First-principles data

rVV10 gives a neutral rhodium vacancy in LiZrRhSn [F4̄3m] (32-atom cell) a cell spin magnetic moment of 0.971 μ_B and a highest spin magnetic moment among all atomic sites of 0.056 μ_B.
PBEsol gives FePd₃ [I4/mmm] a density of electronic states g(E) within roughly 0.4 eV on either side of the Fermi level of 0.904 states/eV per atom, a spin polarisation of the electronic states near the Fermi level of -32.08 % and a highest spin magnetic moment among all atomic sites of 3.274 μ_B. In experiments on FePd3 (Cu3Au type, Pm-3m), the ordered moment is 2.73 μB (for Fe, 300 K, neutron diffraction and magnetization).
MS-PBEl gives the LiVTiSe₄ (010) surface [Cm] (8.7 Å film) (remark: doubtful) an electron affinity χ of 4.96 eV.
r²SCAN+D3(BJ) predicts that a sheet of SiSe2 [P-4m2] (1 layer) has a harmonic mean of the directional hole effective masses of 0.525 m_e.
sX-LDA gives the InAlPAs (010) surface [Cm] (6.1 Å film) a calculated bandgap of 0.89 eV.
r2SCAN predicts that In₆P₂As₃Sb [P4̄m2] has a calculated HOMO-LUMO gap of 0.132 eV.
vdW-DF2 predicts that a (001)-oriented surface of dibarium trisilicate (Ba₂Si₃O₈) [P2₁/c] (13.9 Å film) has an E_vac − E_VBM of 3.89 eV.
SOGGA predicts that Nb₂O₂F₃ [C2/c] has a density of electronic states g(E) within roughly 0.4 eV on either side of the Fermi level of 0.399 states/eV per atom.
r²SCAN+D3(BJ) gives the tetragonal calcium chloride (101) surface (13.9 Å film) an E_vac − E_VBM of 7.58 eV.
optB88-vdW gives a neutral zirconium vacancy (site 1 of 2) in HfZr₂TaSe₈ [P2/m] (24-atom cell, from the pure elements) a ΔE_f of 6.74 eV.
r2SCAN predicts that a neutral In vacancy in InGa2AlAs4 [C2/m] (32-atom cell, from the pure elements) (remark: doubtful: it includes the strain energy of another functional's geometry) has a ΔE_f of 0.88 eV.
HSE06 gives the Cd₂ZnS₃ (101̄0) surface [P6₃mc] (10.4 Å film) a surface energy per unit area of 0.34 J/m2.
PBEsol gives the Sc₂CoSi₂ (010) surface [C2/m] (5.9 Å film) a work function Φ of 4.02 eV.
r2SCAN gives a (100)-oriented slab of InAl₂P₂As (about 8 Å thick (on the ordered crystal's own axes), with Sb for the outermost As) an electron affinity χ of 4.15 eV.
HSE06 predicts that the In₄AlN₂As₃ (112̄0) surface [R3m] (5.9 Å film) has a calculated minimum direct band gap of 1.318 eV.
HSE06 predicts that AgMnO₂ [C2/m] (remark: not the ground state) has a highest spin magnetic moment among all atomic sites of 3.519 μ_B.